1. La$_2$Co$_9$Al (No. 65): HSE calculated band gap E$_g$ 0.0 eV